Calculated properties

| Crystal | Space group | Theory | Result |
|---|---|---|---|
| HfAc2N2Se2 | I4/mmm | r2SCAN | m_e* in the ab plane 0.25 m₀; m_e* along c 2.2 m₀ |
| RbCuMgSe2 | Cmme | r²SCAN+rVV10 | m_e* along c 0.40 m₀; m_e* along a 0.43 m₀; electron mass parallel to the b-axis 0.43 m₀ |
| ZrBaBr6 | C2/m | r²SCAN+rVV10 | effective electron mass at 9° to the a* axis 1.4 m₀; electron mass parallel to the b-axis 1.9 m₀; effective electron mass at 9° to the c direction 2.9 m₀ |
| La2Se2S | Cmc21 | r²SCAN+rVV10 | m_e* along a 0.43 m₀; electron mass parallel to the b-axis 0.49 m₀; m_e* along c 0.54 m₀ |
| Zn2CaSrF8 | I-4 | r2SCAN | m_e* in the ab plane 0.57 m₀; m_e* along c 0.59 m₀ |
| C12H10CdCl2N6S2 | P2/c | r²SCAN+rVV10 | m_e* along c 1.3 m₀; electron mass parallel to the b-axis 4.2 m₀ |
| Mo2WTe4Se2 | P-6m2 | r²SCAN+rVV10 | m_e* in the ab plane 0.31 m₀ |
| C10H14ClNO3 | P21 | r²SCAN+rVV10 | electron mass parallel to the b-axis 8.2 m₀; effective electron mass at 6° to the a direction 38 m₀ |
| AuSr2O2F | R-3m | r2SCAN | m_e* in the ab plane 0.51 m₀; m_e* along c 4.9 m₀ |
| ZrNa2TeSe2 | C2/m | r²SCAN+rVV10 | m_e* along a 0.53 m₀; electron effective mass perpendicular to the ab plane 1.4 m₀; electron mass parallel to the b-axis 2.5 m₀ |
| C16H13ClO2 | P21 | r²SCAN+rVV10 | electron mass parallel to the b-axis 2.9 m₀; m_e* along a 23 m₀ |
| AsSe2 | C2/m | r²SCAN+rVV10 | electron mass parallel to the b-axis 0.17 m₀; effective electron mass at 7° to the a direction 0.25 m₀; effective electron mass at 7° to the ab-plane normal 0.80 m₀ |